Simulation summary

theta-aluminum oxide, complex of an interstitial hydrogen atom and an aluminum-site vacancy, charge 0, spin 1, on the Al site with 4 O at a mean 1.77 Å, about C1 symmetry, nucleus: O with 3 Al at 1.80 to 1.94 Å, 3.05 Å from the atom with the most spin / HSE06 / isotropic part of the ¹⁷O hyperfine tensor -25.3 MHz / A_dip(¹⁷O) (A∥ = A_iso + 2A_dip) -41.4 MHz / electric quadrupole interaction constant eQV_zz/h of O-17 -7.12 MHz / asymmetry parameter of the electric-field-gradient (EFG) tensor 0.40 / Voronoi atomic spin population ρ 0.506 electrons / l = 0 projected spin population in the atom's PAW sphere 0.010 electrons
HfO₂ (hafnia) (#29), complex of an interstitial hydrogen atom and a magnesium substitutional on hafnium, charge 0, spin 1/2, about C1 symmetry, nucleus: O with 3 Hf at 2.02 to 2.21 Å, 2.6 Å from the atom with the most spin / PBEsol on HSE06 geometries (remark: this charge is never the stable one; the electron may be partly the host's own) / isotropic part of the ¹⁷O hyperfine tensor -9.13 MHz / A_dip(¹⁷O) (A∥ = A_iso + 2A_dip) -17.1 MHz / electric quadrupole interaction constant eQV_zz/h of O-17 1.75 MHz / Voronoi atomic spin population ρ 0.108 electrons
monoclinic zirconium dioxide, complex of a lanthanum substitutional on zirconium and an aluminum substitutional on zirconium, charge -1, spin 1/2, about C1 symmetry, nucleus: O with 3 Zr at 2.05 to 2.14 Å, 4.8 Å from the atom with the most spin / DD-PBE0 on HSE06 geometries (remark: this charge is never the stable one) / isotropic part of the ¹⁷O hyperfine tensor -4.15 MHz / A_dip(¹⁷O) (A∥ = A_iso + 2A_dip) -3.07 MHz / electric quadrupole interaction constant eQV_zz/h of O-17 -0.53 MHz / Voronoi atomic spin population ρ 0.017 electrons